Computed values

crystal & space group & functional & shear modulus [GPa] & Young's modulus [GPa] \\
\hline
P$_2$SeS$_4$ & #82 & DFT-r2SCAN & 9 & 22 \\
NiScGa$_2$S$_5$ & #156 & r2SCAN+rVV10 & 27 & 67 \\
Co3Ni6Pd2H5 & P-3m1 & DFT-r2SCAN & 68 & 182 \\
Ba$_2$SiP$_4$ & #122 & DFT-r2SCAN & 31 & 77 \\
TiMn8Ir5 & Cmmm & DFT-r2SCAN & 101 & 253 \\
W3MnC4 & P-6m2 & DFT-PBEsol & 275 & 668 \\
CrTiO$_4$ & #82 & r2SCAN+U & 112 & 286 \\
TeSeO$_4$ & #9 & r2SCAN+rVV10 & 26 & 65 \\
VPdAu3 & Cm & DFT-r2SCAN & 52 & 140 \\
BaYAuTe$_3$ & #63 & r2SCAN+rVV10 & 19 & 50 \\
Ti$_4$Mn$_2$Ge$_5$ & #72 & DFT-r2SCAN & 88 & 212 \\
SnHg2Sc & I4/mmm & r2SCAN+rVV10 & 19 & 51 \\
Ni$_3$Mn$_2$NbO$_8$ & #12 & r2SCAN+U & 43 & 119 \\
Ba$_3$Bi$_2$O$_7$ & #139 & DFT-r2SCAN & 52 & 133 \\
Ti$_5$Mn$_4$ & #164 & DFT-r2SCAN & 52 & 128 \\
Mn$_2$Ni$_2$SbAs & #216 & DFT-r2SCAN & 50 & 132 \\